Computed values

[r2SCAN meta-GGA] Mg3Sb2 (P-3m1), +2% uniaxial strain along [11-20]: theoretical direct band gap = 1.646 eV